crystal  space group  system  theory  remark  result
fluorine diffusion along the (11-21)[1-100] symmetric tilt grain boundary in hexagonal close-packed ruthenium  -  -  RPBE  the same calculation in r2SCAN missed its lab check  energy of F in the substitutional position above its ground-state configuration there 0.00 eV; energy of the F_Ru–V_Ru pair relative to the most stable F state there 0.87 eV; energy difference between interstitial F and the most stable state of F there 1.42 eV
amorphous CaMgSi2O6  -  reaction Ca-O + HF → Ca-F + H-O of one molecule with one Ca-O bond, at one 2.45 Å bond picked for a low product, with the attacked Ca bonded to 5 O, and the leaving O to 1 Si, 1 Mg and 1 Ca at angles of 98° and 137° to the bond  r²SCAN+rVV10  a learned potential made the glass; the molecule falls apart with no barrier  computed zone-center band gap of the reacted supercell 4.55 eV
Co(EtCp)2 adsorbed on Co/Si-terminated CoSi2(110)  -  -  detailed balance with unit sticking on optB88-vdW//rev-vdW-DF2  the same calculation in rev-vdW-DF2 missed its lab check on binding energies  log10 k_des (s⁻¹) at 200 °C 0.2; log10 k_des (s⁻¹) at 300 °C 3.4; log10 k_des (s⁻¹) at 400 °C 5.7
In-Ga-Zn oxide (amorphous, 2:1:2 metal atomic ratio)  -  O atom (bonded to 3 In and 1 Ga; 3.33 Å from the defect) at an O vacancy (charge 0; the missing O was bonded to 3 In and 1 Zn; nearest metals In at 1.7 Å, Zn at 1.8 Å, In at 2.1 Å, In at 2.6 Å and Zn at 3.5 Å)  LAK on r²SCAN geometries  such values missed their lab check; a learned potential made the glass  ¹⁷O quadrupolar coupling constant C_Q -4.34 MHz
substrate-free film of 7 cation layers cut parallel to (0001) from a wurtzite-type AlN crystal (P63mc)  -  2×2 cell, with 3 × (OH⁻ added on the positive face and H⁺ added on the negative face), doped with 1 Sc for Al per 33 Å² cell, dopants in the outermost cation layer at the polarization's positive face  PBEsol on r²SCAN+rVV10 geometries  the same calculation in r2SCAN+rVV10 missed its lab check; includes a lasting rearrangement of the host  segregation energy from the film center, negative if favorable -1.666 eV per Sc
Mo3Si  Pm-3n  Cr3Si-type structure, in shear on (001) along [010], other stresses relaxed  DFT-r2SCAN  -  min. phonon freq. (21% shear strain, small-supercell q-points, excl. Γ acoustic modes, imaginary if < 0) 2.64 THz; min. phonon freq. (28% shear strain, small-supercell q-points, excl. Γ acoustic modes, imaginary if < 0) 0.59 THz
protolytic elimination of CH3OH from Si(OCH3)4 + HBr to form SiBr(OCH3)3 in the gas phase  -  -  ωB97X-D3(BJ)  -  entropy of reaction at 298 K and 1 bar 17.6 J/(mol K); zero-point vibrational energy contribution to the heat of reaction 10.2 kJ mol⁻¹
β-Si3N4(0001) with 6.0 NH2 and 6.0 NH per nm²  -  gain peak (mostly the N-H stretch of weakly hydrogen-bonded NH bonded to Ru and Si) in the infrared difference spectrum (after less before, reacting groups only, field normal to the surface, 20 cm-1 line width) of the step N-H* + RuCp2 → N-Ru(C5H5)* + CpH, 1.5 nm² cell  r²SCAN+rVV10  not checked against measurements; the product may have lower forms  infrared intensity per cell of a single line as high as the gain peak 2.9 km/mol
α-Al2O3  R-3c  Ga on Al's site next to Y on Al's site, charge +1, spin 1/2, about C1 symmetry, nucleus: O with 2 Al at 1.86 to 1.94 Å, 1 Ga at 1.94 Å and 1 Y at 2.13 Å, 2.32 Å from the atom with the most spin  DFT-HSE06  -  site-projected net spin of p character (PAW sphere) 0.114 electrons
Mg at the symmetric Σ9 (221)[1-10] tilt GB in Mo (bcc)  -  substituting for Mo, 1.12 solute atoms per nm²  PBEsol + Landauer transport  the same calculation in r2SCAN missed its lab check on pure metals' clean boundaries; may not be converged  change in specific resistance relative to the clean grain boundary 0.015 fΩ m²; resistance-area product 0.861 fΩ m²; electron reflection coefficient R (mean) 51.6 %; G/A (Landauer) 0.5995 ×10¹⁵ S/m²
GaP (F-43m) with a substitutional cadmium concentration of 1.5×10²¹ cm⁻³ (6.25% of the gallium sublattice)  -  periodic array of neutral dopants, at the undoped r2SCAN lattice, no spin-orbit coupling  LAK on r²SCAN geometries  not checked against measurements  doped-to-undoped band velocity ratio at the Fermi surface, corrected for supercell band folding 0.94; spectral weight of the unfolded band at the Fermi surface 71 %; site-projected band weight on Cd (Fermi surface) 7.0 %; wavefunction weight of the undoped band on the replaced atom at k_F 1.7 %
bare Al(111)  -  Cl atom (in AlCl2; bonded to Al) of the adsorbed product of the step AlCl3 → AlCl2* + Cl*, coverage 0.91 per nm²  RPBE ΔSCF on r²SCAN+rVV10 geometries  not checked against measurements; the product may have lower forms  Cl 2p3/2 BE shift (after adding the work function of the surface without adsorbates, reference: Cl attached to Al in AlCl3 vapor) -3.52 eV
the product complex of the gas-phase ligand exchange InF3 + In(CH3)3 → In(CH3)F2 + In(CH3)2F  -  singlet  ωB97M-V//ωB97X-D3(BJ)  not checked against measurements  ΔH_298 with respect to the isolated reactants -287.0 kJ mol⁻¹
wurtzite gallium nitride  -  Sc substituting for Ga neighboring a N self-interstitial (Sc_{Ga}–N_{i}), charge -1, C1 symmetry, local vibrational mode: the 4th highest of 5, in a phonon gap  DFT-r2SCAN  the structure may be metastable in r2SCAN  KE(defect N)/KE(mode) 0.35; squared amplitude of the normalized mass-weighted eigenvector on a Sc atom 1.98 Å from the defect N 0.17; mode kinetic energy fraction on N at 1.45 Å from the defect's N 0.12; squared amplitude of the normalized mass-weighted eigenvector on a Ga atom 1.80 Å from the defect N 0.11; fraction of the mode's kinetic energy on a nearby Ga atom 0.07; angle between the c axis and the displacement of the defect N atom 34 deg
gas-phase protolysis WHCp2Cl + HCl → WCp2Cl2 + H2  -  -  transition-state theory with Eckart tunneling on ωB97M-V//ωB97X-D3(BJ)  this method missed its lab check on rates  log10 k_HPL at 100 °C (k in cm³/molecule/s) -32.4; log10 k_HPL at 200 °C (k in cm³/molecule/s) -28.2; log10 k_HPL at 300 °C (k in cm³/molecule/s) -25.5; log10 k_HPL at 400 °C (k in cm³/molecule/s) -23.5
zinc-blende silicon carbide  -  Zn substituting for Si (Zn_{Si}), net spin 3 μB at charge +1 and 2 μB at charge 0  HISS + one-dimensional multiphonon theory with HSE06 coupling  the carrier changes its orbital on the way; from an extrapolated curve; such values missed their lab check badly, and real capture can be far faster  direct MPE hole capture cross section at 300 K (initial charge 0) 1.4e-14 cm²
NF3 on unpassivated, bare Cu(100)  -  coverage 0.99 per nm², intact  r²SCAN+rVV10  at best metastable, as a reacted form is lower in r2SCAN+rVV10  adsorption-induced deformation energy of the surface 0.01 eV; adsorbate contribution to the deformation energy 0.00 eV; interaction energy of adsorbate and substrate frozen in their adsorbed geometries -0.29 eV; non-local dispersion part of the adsorption energy -0.19 eV; ZPE change on adsorption 0.01 eV; highest harmonic ν̃ of the adsorbate 976 1/cm
In(CH3)3 + GeH2 → In(GeH2CH3)(CH3)2 (insertion, gas phase)  -  -  CCSD(T)//ωB97X-D3(BJ)  -  Δ_rH(298 K) -214.8 kJ mol⁻¹
amorphous Ga-Zn oxide (Ga:Zn = 1:1)  -  O atom (bonded to 2 Ga and 2 Zn at 1.92 to 2.14 Å) (the lower in coupling of 2 such), defect-free, quenched sample 4  DFT-r2SCAN  such values missed their lab check; a learned potential made the glass  ¹⁷O quadrupolar coupling constant C_Q 1.63 MHz; EFG asymmetry parameter η 0.72
a C dangling bond (backed by three Si) with added F near the interface of SiO2 on the polar faces of 4H-SiC (model 2)  -  0.9 Å into the 4H-SiC from interface 2, the C face, (000-1), of 4H-SiC against SiO2  DFT-r2SCAN  one site in one model; the site was built around H, so may be tight; a lower structure may be missing; not checked against measurements  energy required to remove the F atom to a free neutral atom at fixed defect charge 0 3.60 eV; energy required to remove the bound F as a free atom when the Fermi level lies at the 4H-SiC valence band maximum (VBM) 3.60 eV; energy gain on capture of a neutral F atom from vacuum (Fermi level at the centre of the 4H-SiC gap, positive if exothermic) 3.60 eV; F binding energy E_b (free-atom reference, positive if bound, E_F at the 4H-SiC CBM) 2.32 eV
tetragonal MgZnSe2 (magnesium zinc selenide)  P-4m2  Nb substituting for Mg (Nb_{Mg}), an ordered alloy  r²SCAN+rVV10 with HSE06 band edges  -  lower limit of the stable charge states 0.00 e
initially bare TiN(100), after 5.6 exchanges per nm² of N for O  -  one impact of a neutral 25 eV Ar atom, incident along the normal, aimed at a point 0.1 Å from the highest Ti atom, on a line that passes 0.10 Å from Ti 0.2 Å below the top and 1.94 Å from N at the top, slab at 0 K, depths below the host's highest atom, negative above it  r²SCAN molecular dynamics  one trajectory, not a mean  lattice kinetic energy of the slab at time 171 fs 9.26 eV; lattice kinetic energy of the slab at time 334.9 fs 6.12 eV
elementary step HCOOH* + Cl* ⟶ HCOO* + HCl* on Cl-precovered Ir(111) at 7.8 Cl per nm²  -  1.03 nm² cell  rev-vdW-DF2  the search may have missed a lower arrangement of the layer  stretched O-H bond length in the TS geometry (bond breaking) 1.27 angstrom; r(H···Cl) of the newly forming bond in the transition structure 1.51 angstrom; ν‡ (magnitude of the imaginary frequency, fixed slab) 482 1/cm; total net Bader charge of the adsorbed species in the TS geometry -0.35 e; zero-point energy contribution to the forward activation barrier -0.11 eV
amorphous In-Zn mixed oxide with a molar In-to-Zn ratio of 1:3  -  Zn atom (bonded to 4 O and 1 H; to 4 O without the defect; 2.02 Å from the defect) at interstitial H (charge -1; as H on metal; nearest metals Zn at 1.6 Å, Zn at 1.7 Å, Zn at 2.0 Å, Zn at 2.6 Å and Zn at 3.4 Å)  HSE06 on r²SCAN geometries  such values missed their lab check; a learned potential made the glass; usually not the lowest form at this charge  electric quadrupole interaction constant C_Q(⁶⁷Zn) 15.5 MHz